Simulation summary

Within PBEsol, polar orthorhombic (Pca21) HfO2 with Be on 3.12% of the cation sites and compensating vacancies on 1.56% of the O sites (in-plane cell vectors of the polar phase's (001) plane scaled by 0% biaxial strain, own orientation of lowest energy, one special quasi-random Hf31BeO63 cell) (remark: not checked against measurements) is found to have a shortest lattice parameter of the pseudocubic cell of 5.033 angstrom, an intermediate axis length of the pseudocubic unit cell of 5.033 angstrom and a max(a_pc, b_pc, c_pc) of 5.229 angstrom. Within optB88-vdW on rev-vdW-DF2 geometries, an ordered monolayer of the sulfonic acid C8H18O3S (R-SO3H → RSO3* + ½ H2, R = octyl) on bare Au(111) surface (coverage 3.43 molecules nm⁻², 1 per surface cell) (remark: not checked against measurements; without the herringbone reconstruction) is found to have a per-molecule reaction energy ΔE_r (from the uncoated surface and gaseous reactant, ΔE_r < 0 favorable) of -1.00 eV. Within r2SCAN, an O atom (bonded to 2 In and 2 Zn; 3.94 Å from the defect) at an O vacancy (charge 0; the missing O was bonded to 3 In and 1 Zn; nearest metals Zn at 1.6 Å, In at 2.0 Å, In at 2.0 Å, In at 2.9 Å and In at 3.1 Å) in a-In-Zn-O (cation ratio In:Zn = 1:1) (remark: not checked against measurements; a learned potential made the glass; with the core hole its sign may differ) is found to have an O 1s BE shift (initial state only) vs. mean O BE of the defect-free film of -0.30 eV and an initial-state O 1s core-level shift (CLS) from the same atom's binding energy in the pristine structure of -0.01 eV. Within LAK on r2SCAN geometries, an O atom (bonded to 2 Ga and 1 Zn; 3.10 Å from the defect) at an O vacancy with one H 3.7 Å away (charge -1; as H on metal; the missing O was bonded to 2 Ga and 1 Zn; the metals nearest to the vacant site are Zn at 1.4 Å, In at 1.9 Å, Zn at 2.3 Å, Ga at 3.0 Å and Zn at 3.3 Å) in In-Ga-Zn oxide (amorphous, 1:1:2 metal atomic ratio) (remark: such values missed their lab check; a learned potential made the glass; metals trap two of the electrons, and in HSE06 such forms are almost never as stable as charge +1) is found to have a ¹⁷O quadrupole coupling constant (C_Q) of 5.00 MHz.